Simulation summary

compound  space group  case  method  remark  result
Sr2PtPd3  R-3m, #166  -  LDA  -  electronic DOS in a window of about ±0.2 eV centered on the Fermi energy 0.559 states/eV per atom
InAl3N3As  R3m, #160  +0.75% biaxial strain in the (0001) plane  LDA  -  electronic DOS in a window of about ±0.2 eV centered on the Fermi energy 0.149 states/eV per atom; E_strain 0.968 meV per atom; average in-plane stress (tensile positive) 1.362 GPa
Pt3Cu2Ge  Cmmm  on the lattice of Ni3Cu2Ge  r2SCAN  -  electronic DOS in a window of about ±0.2 eV centered on the Fermi energy 0.238 states/eV per atom
BaFeRhP2  I-4m2, #119  -0.5% uniaxial strain along [001]  PBEsol  -  electronic DOS in a window of about ±0.2 eV centered on the Fermi energy 0.444 states/eV per atom; E_strain 0.142 meV per atom; σ_uniaxial (tensile > 0) -0.518 GPa
HfIn6  Fm-3m, #225  -  r2SCAN+D3(BJ)-ATM  -  electronic DOS in a window of about ±0.2 eV centered on the Fermi energy 0.435 states/eV per atom
IrRh2Zn  Cmmm  -  r2SCAN  -  electronic DOS in a window of about ±0.2 eV centered on the Fermi energy 0.798 states/eV per atom; average electron speed at the Fermi level 4.789 10⁵ m/s; Hill shear modulus 118.0 GPa; isotropic Young's modulus in the Voigt–Reuss–Hill (VRH) scheme 307.3 GPa; Poisson's ratio (Hill) 0.303; polycrystalline P-wave velocity 5.458 km s⁻¹
NbAu3  P4/nmm, #129  -  MS0  -  electronic DOS in a window of about ±0.2 eV centered on the Fermi energy 0.730 states/eV per atom
Be5Ti  P6/mmm, #191  -  PBEsol  -  electronic DOS in a window of about ±0.2 eV centered on the Fermi energy 0.322 states/eV per atom; Hill shear modulus 137.2 GPa; isotropic Young's modulus in the Voigt–Reuss–Hill (VRH) scheme 304.6 GPa; C11 289.3 GPa; C12 64.14 GPa; C13 40.14 GPa
L12 CrPd3  Pm-3m  +6.75% shear strain between [110] and [001]  r2SCAN  not the ground state  electronic DOS in a window of about ±0.2 eV centered on the Fermi energy 1.307 states/eV per atom; average electron speed at the Fermi level 2.757 10⁵ m/s; electron spin polarization in an energy window around EF 48.96 %; largest local spin magnetic moment μ_spin 3.428 Bohr magnetons; E_strain 17.70 meV per atom; τ 5.770 GPa
Nb4Ru  I4/m, #87  -  r2SCAN+SOC  -  electronic DOS in a window of about ±0.2 eV centered on the Fermi energy 0.636 states/eV per atom
Cr4Ru  I4/m, #87  +2% biaxial strain in the (001) plane  rVV10  -  electronic DOS in a window of about ±0.2 eV centered on the Fermi energy 1.220 states/eV per atom
MgZr3Cu2NiAl2  Amm2  -  PBEsol  -  electronic DOS in a window of about ±0.2 eV centered on the Fermi energy 0.694 states/eV per atom; Hill shear modulus 57.41 GPa; isotropic Young's modulus in the Voigt–Reuss–Hill (VRH) scheme 148.9 GPa; Poisson's ratio (Hill) 0.297; polycrystalline P-wave velocity 5.744 km s⁻¹; aggregate shear-wave velocity VS 3.087 km s⁻¹
PdNi5  Cmmm, #65  -  LDA  -  electronic DOS in a window of about ±0.2 eV centered on the Fermi energy 1.759 states/eV per atom; electron spin polarization in an energy window around EF -77.56 %; largest local spin magnetic moment μ_spin 0.650 Bohr magnetons
Ti4ZrN4  I4/m, #87  -4.5% biaxial strain in the (001) plane, other dimensions held  r2SCAN+SOC  -  electronic DOS in a window of about ±0.2 eV centered on the Fermi energy 0.468 states/eV per atom
BaAgGa3  I-4m2  on the lattice of BaMgGa3  TM  -  electronic DOS in a window of about ±0.2 eV centered on the Fermi energy 0.428 states/eV per atom
Ca2RhAgGa  Imm2, #44  -  HSE06  -  electronic DOS in a window of about ±0.2 eV centered on the Fermi energy 0.354 states/eV per atom; Hill shear modulus 25.61 GPa; isotropic Young's modulus in the Voigt–Reuss–Hill (VRH) scheme 66.96 GPa; Poisson's ratio (Hill) 0.307; polycrystalline P-wave velocity 4.158 km s⁻¹; aggregate shear-wave velocity VS 2.193 km s⁻¹